Simulation summary

Calculations on the reaction [C3H4F3S]* + Ru(tmm)(CO)3 → [C3H4F3S]Ru(tmm)(CO)2* + CO (Ru(tmm)(CO)3 = tricarbonyl(trimethylenemethane)ruthenium) at a full inhibitor layer of CF3C2H4SH (bound by CF3C2H4SH → C3H4SF3* + ½ H2; 5.6 per nm²) on pristine TiN(100) (cell footprint 1.78 nm², gas pressure set to 10 Pa) with transition-state theory on optB88-vdW//r2SCAN+rVV10 (remark: not checked against measurements; from a constrained structure, not a true saddle; the final products' energy is unknown; with estimated vibrations) yield a log10 of the net turnover frequency in s⁻¹ at 150 °C, neglecting competing reactions of -95.3, a log10 of the net turnover frequency in s⁻¹ at 250 °C, neglecting competing reactions of -77.5 and a log10 of the net turnover frequency in s⁻¹ at 350 °C, neglecting competing reactions of -65.5.

With transition-state theory on optB88-vdW//r2SCAN+rVV10, we obtain for the reaction HfCp(OMe)3 → Hf(C5H5)(OMe)2* + OMe* (HfCp(OMe)3 = (cyclopentadienyl)trimethoxohafnium) on amorphous RuO2 film on Ru(0001) bearing 3.8 OH/nm² (model of the native oxide on Ru) (cell footprint 1.57 nm², gas pressure set to 10 Pa) (remark: r2SCAN+rVV10 missed its lab check on sticking probabilities; includes a change of the surface's moments; includes a rearrangement of the surface; its electronic state is in doubt; one patch of a glass that a learned potential made; the product can fall back, so it assumes a further step that takes 1 s; the saddle may be that of another motion; with estimated vibrations) a log10 of the net turnover frequency in s⁻¹ at 150 °C, neglecting competing reactions of -12.1, a log10 of the net turnover frequency in s⁻¹ at 250 °C, neglecting competing reactions of -9.9, a log10 of the net turnover frequency in s⁻¹ at 350 °C, neglecting competing reactions of -9.5 and a log10 of the net turnover frequency in s⁻¹ at 450 °C, neglecting competing reactions of -10.9.

With transition-state theory on rev-vdW-DF2//r2SCAN+rVV10, we obtain for the reaction C8H18O3P* + H2O → OctPO3H2 + OH* at a full inhibitor layer of octylphosphonic acid (bound by OctPO3H2 + NH2* → PC8H18O3* + NH3; 4.3 per nm²) on amorphous Si3N4 with 4.3×10¹⁴ cm⁻² NH2 and 4.3×10¹⁴ cm⁻² NH (cell footprint 1.16 nm², gas pressure set to 10 Pa) (remark: r2SCAN+rVV10 missed its lab check on layers' densities and losses; its edge-sharing tetrahedra may be unusually reactive; one patch of a glass that a learned potential made; the slab has a lower form) a log10 of the net turnover frequency in s⁻¹ at 150 °C, neglecting competing reactions of -11.7, a log10 of the net turnover frequency in s⁻¹ at 250 °C, neglecting competing reactions of -8.2, a log10 of the net turnover frequency in s⁻¹ at 350 °C, neglecting competing reactions of -6.6 and a log10 of the net turnover frequency in s⁻¹ at 450 °C, neglecting competing reactions of -5.5.

Calculations on the reaction [C2H3O2]* + Ru(PhEt)(Et-chd) → [C2H3O2]Ru(PhEt)* + Et-chd (Ru(PhEt)(Et-chd) = (1-ethyl-1,4-cyclohexadiene)(ethylbenzene)ruthenium) at a full inhibitor layer of acetic acid (bound by AcOH → C2H3O2* + ½ H2; 7.6 per nm²), less one molecule per cell, on bare Ru(0001) (1.57 nm² cell, gas at 10 Pa) with transition-state theory on rev-vdW-DF2//r2SCAN+rVV10 (remark: not checked against measurements; from a constrained structure, not a true saddle; with estimated vibrations) yield a log10 of the net turnover frequency in s⁻¹ at 150 °C, neglecting competing reactions of -26.1, a log10 of the net turnover frequency in s⁻¹ at 250 °C, neglecting competing reactions of -21.2 and a log10 of the net turnover frequency in s⁻¹ at 350 °C, neglecting competing reactions of -17.8.

Calculations on the reaction MoCl5 → MoCl4* + Cl* at a full inhibitor layer of (dimethylamino)trimethylsilane (bound by SiMe3(NMe2) → SiC4H12N* + CH3*; 1.1 per nm²) on bare WC(0001), W-terminated (cell footprint 0.88 nm², gas pressure set to 10 Pa) with transition-state theory on r2SCAN+rVV10 (remark: not checked against measurements; an upper limit; other bonds change too; with estimated vibrations) yield a log10 of the net turnover frequency in s⁻¹ at 250 °C, neglecting competing reactions of 4.1, a log10 of the net turnover frequency in s⁻¹ at 400 °C, neglecting competing reactions of 4.1 and a log10 of the net turnover frequency in s⁻¹ at 550 °C, neglecting competing reactions of 4.0.

Calculations on the reaction [C4H9S]* + WF6 → F* + [C4H9S]WF5* at a full inhibitor layer of butanethiol (bound by BuSH → C4H9S* + ½ H2; 6.1 per nm²), less one molecule per cell, on bare tungsten(110) (cell footprint 1.48 nm², gas pressure set to 10 Pa) with transition-state theory on rev-vdW-DF2//r2SCAN+rVV10 (remark: not checked against measurements; from a constrained structure, not a true saddle; the product can fall back, so it assumes a further step that takes 1 s; the reference layer relaxed to a lower form; with estimated vibrations) yield a log10 of the net turnover frequency in s⁻¹ at 250 °C, neglecting competing reactions of -2.2, a log10 of the net turnover frequency in s⁻¹ at 400 °C, neglecting competing reactions of -4.5 and a log10 of the net turnover frequency in s⁻¹ at 550 °C, neglecting competing reactions of -6.0.

Calculations on the reaction HfCl4 → HfCl3* + Cl* at a full inhibitor layer of butanethiol (bound by BuSH → C4H9S* + ½ H2; 5.6 per nm²), less one molecule per cell, on bare copper(110) (cell footprint 1.08 nm², gas pressure set to 10 Pa) with transition-state theory on rev-vdW-DF2//r2SCAN+rVV10 (remark: not checked against measurements; from a constrained structure, not a true saddle; the inhibitors move aside, over an unknown barrier; the top may be a constrained point on the way into the layer; with estimated vibrations) yield a log10 of the net turnover frequency in s⁻¹ at 150 °C, neglecting competing reactions of -12.4, a log10 of the net turnover frequency in s⁻¹ at 250 °C, neglecting competing reactions of -10.0 and a log10 of the net turnover frequency in s⁻¹ at 350 °C, neglecting competing reactions of -8.4.

With transition-state theory on ωB97M-V//r2SCAN+rVV10, we obtain for the reaction Si(OH)(OtBu)3 → C12H27O4Si* + H* (by O-H scission; Si(OH)(OtBu)3 = tris(tert-butoxy)(hydroxy)silane) at a full inhibitor layer of (dimethylamino)trimethylsilane (bound by SiMe3(NMe2) + H* → SiC3H9* + C2H7N; 2.8 per nm²), less one molecule per cell, on amorphous SiO2 with 4.1 OH per nm² (1.45 nm² cell, gas at 10 Pa) (remark: not checked against measurements; one patch of a glass that a learned potential made; the slab has a lower form; with estimated vibrations) a log10 of the net turnover frequency in s⁻¹ at 150 °C, neglecting competing reactions of -11.1, a log10 of the net turnover frequency in s⁻¹ at 250 °C, neglecting competing reactions of -9.7 and a log10 of the net turnover frequency in s⁻¹ at 350 °C, neglecting competing reactions of -8.7.

With transition-state theory on ωB97M-V//r2SCAN+rVV10, we obtain for the reaction O-[C8H11O2Si]* + HfCp(NMe2)3 → O-Hf(C5H5)(NMe2)2* + [C8H11O2Si]NMe2* (HfCp(NMe2)3 = (cyclopentadienyl)tris(dimethylamido)hafnium) at a full inhibitor layer of trimethoxy(phenyl)silane (bound by SiPh(OMe)3 + H* → SiC8H11O2* + CH4O; 2.5 per nm²), less one molecule per cell, on non-crystalline HfO2 with 6.7 surface OH groups per square nanometer (cell footprint 1.19 nm², gas pressure set to 10 Pa) (remark: not checked against measurements; a spectator ligand has slipped on or left its metal; an unconfirmed saddle; one patch of a glass that a learned potential made; other bonds change too; the product can fall back, so it assumes a further step that takes 1 s; the reference layer relaxed to a lower form; with estimated vibrations) a log10 of the net turnover frequency in s⁻¹ at 150 °C, neglecting competing reactions of -24.6, a log10 of the net turnover frequency in s⁻¹ at 250 °C, neglecting competing reactions of -23.2 and a log10 of the net turnover frequency in s⁻¹ at 350 °C, neglecting competing reactions of -22.3.

With transition-state theory on rev-vdW-DF2//r2SCAN+rVV10, we obtain for the reaction O-[C6H11]* + MoO2Cl2 → O-MoOCl2(O[C6H11])* at a full inhibitor layer of 3-hexyne (bound by hexyne + H* → C6H11*; 2.8 per nm²) on wurtzite CoO(0001) with 5.7 bridging OH per nm² (a model of cobalt's native oxide) (1.40 nm² cell, gas at 10 Pa) (remark: not checked against measurements; an unconfirmed saddle; its electronic state is in doubt; the product can fall back, so it assumes a further step that takes 1 s; this method nearly closes the oxide's gap; with estimated vibrations) a log10 of the net turnover frequency in s⁻¹ at 250 °C, neglecting competing reactions of -12.8, a log10 of the net turnover frequency in s⁻¹ at 400 °C, neglecting competing reactions of -12.9 and a log10 of the net turnover frequency in s⁻¹ at 550 °C, neglecting competing reactions of -12.9.

With transition-state theory on optB88-vdW//r2SCAN+rVV10, we obtain for the reaction [C6H6N]* + GaCl3 → Cl* + [C6H6N]GaCl2 at a full inhibitor layer of aniline (bound by aniline + OH* → C6H6N* + H2O; 4.5 per nm²) on amorphous Al2O3 with 7.2 OH per nm² (1.11 nm² cell, gas at 10 Pa) (remark: not checked against measurements; an unconfirmed saddle; one patch of a glass that a learned potential made; the slab has a lower form; with estimated vibrations) a log10 of the net turnover frequency in s⁻¹ at 150 °C, neglecting competing reactions of -15.7, a log10 of the net turnover frequency in s⁻¹ at 250 °C, neglecting competing reactions of -13.1 and a log10 of the net turnover frequency in s⁻¹ at 350 °C, neglecting competing reactions of -11.3.

With transition-state theory on HSE06-D3(BJ)//r2SCAN+rVV10, we obtain for the reaction HfCp(NMe2)3 → Hf(C5H5)(NMe2)2* + NMe2* (HfCp(NMe2)3 = (cyclopentadienyl)tris(dimethylamido)hafnium) on hydroxylated wurtzite ZnO(0001) (5.6 bridging OH/nm²) (cell footprint 1.08 nm², gas pressure set to 10 Pa) (remark: r2SCAN+rVV10 missed its lab check on sticking probabilities; a lower, reacted state exists; includes a rearrangement of the surface; the adsorbed molecule has a nearly broken bond; the polar slab has an unscreened field; the product can fall back, so it assumes a further step that takes 1 s; the saddle may be that of another motion; with estimated vibrations) a log10 of the net turnover frequency in s⁻¹ at 150 °C, neglecting competing reactions of 1.7, a log10 of the net turnover frequency in s⁻¹ at 250 °C, neglecting competing reactions of 1.3, a log10 of the net turnover frequency in s⁻¹ at 350 °C, neglecting competing reactions of 0.3 and a log10 of the net turnover frequency in s⁻¹ at 450 °C, neglecting competing reactions of -2.4.

With transition-state theory on optB88-vdW//r2SCAN+rVV10, we obtain for the reaction C2H5O* + H2 → EtOH + H* at a full inhibitor layer of ethanol (bound by EtOH + OH* → C2H5O* + H2O; 4.7 per nm²) on non-crystalline Ta2O5 with 4.7 surface OH groups per square nanometer (cell footprint 1.27 nm², gas pressure set to 10 Pa) (remark: r2SCAN+rVV10 missed its lab check on layers' densities and losses; a higher saddle may lie on the way; an unconfirmed saddle; one patch of a glass that a learned potential made; the loss may only thin the layer; the slab has a lower form; with estimated vibrations) a log10 of the net turnover frequency in s⁻¹ at 150 °C, neglecting competing reactions of -17.2, a log10 of the net turnover frequency in s⁻¹ at 250 °C, neglecting competing reactions of -12.5, a log10 of the net turnover frequency in s⁻¹ at 350 °C, neglecting competing reactions of -9.4 and a log10 of the net turnover frequency in s⁻¹ at 450 °C, neglecting competing reactions of -7.2.

With transition-state theory on HSE06-D3(BJ)//r2SCAN+rVV10, we obtain for the reaction Ru(cymene)* + H2 → Ru(H2)* + cymene on amorphous MoO3 with 4.1 OH per nm² (a model of molybdenum's native oxide), carrying the product of Ru(cymene)(chd) → Ru(cymene)* + chd (1.46 nm² cell, gas at 10 Pa) (remark: not checked against measurements; a lower path may exist; a structure isn't fully relaxed; from a constrained structure, not a true saddle; includes a rearrangement of the surface; its electronic state is in doubt; one patch of a glass that a learned potential made; the precursor's own reaction is doubtful; with estimated vibrations) a log10 of the net turnover frequency in s⁻¹ at 150 °C, neglecting competing reactions of -4.9, a log10 of the net turnover frequency in s⁻¹ at 250 °C, neglecting competing reactions of -3.2, a log10 of the net turnover frequency in s⁻¹ at 350 °C, neglecting competing reactions of -2.0 and a log10 of the net turnover frequency in s⁻¹ at 450 °C, neglecting competing reactions of -1.2.

Calculations on the reaction Ru(dmbd)(CO)3 → Ru(dmbd)(CO)2* + CO (Ru(dmbd)(CO)3 = tricarbonyl(2,3-dimethylbutadiene)ruthenium) on 4H-SiC(0001) with 1 ML of OH (one atop each surface Si) (cell footprint 0.98 nm², gas pressure set to 10 Pa) with transition-state theory on rev-vdW-DF2//r2SCAN+rVV10 (remark: this method missed its lab check on sticking probabilities; from a constrained structure, not a true saddle; on the hexagonally stacked one of this polytype's two terraces; with estimated vibrations) yield a log10 of the net turnover frequency in s⁻¹ at 150 °C, neglecting competing reactions of -22.4, a log10 of the net turnover frequency in s⁻¹ at 250 °C, neglecting competing reactions of -18.8, a log10 of the net turnover frequency in s⁻¹ at 350 °C, neglecting competing reactions of -16.2 and a log10 of the net turnover frequency in s⁻¹ at 450 °C, neglecting competing reactions of -14.3.

Calculations on the reaction O-H* + Hf(NEtMe)4 → O-Hf(NEtMe)3* + HNEtMe (Hf(NEtMe)4 = tetrakis(ethylmethylamido)hafnium) on non-crystalline InGaZnO4 with 6.9 surface OH groups per square nanometer (cell footprint 2.33 nm², gas pressure set to 10 Pa) with transition-state theory on rev-vdW-DF2//r2SCAN+rVV10 (remark: this method missed its lab check on sticking probabilities; includes a rearrangement of the surface; one patch of a glass that a learned potential made; other bonds change too; the adsorbed molecule has a nearly broken bond; the slab has a lower form) yield a log10 of the net turnover frequency in s⁻¹ at 150 °C, neglecting competing reactions of 4.1, a log10 of the net turnover frequency in s⁻¹ at 250 °C, neglecting competing reactions of 4.1, a log10 of the net turnover frequency in s⁻¹ at 350 °C, neglecting competing reactions of 4.0 and a log10 of the net turnover frequency in s⁻¹ at 450 °C, neglecting competing reactions of 4.0.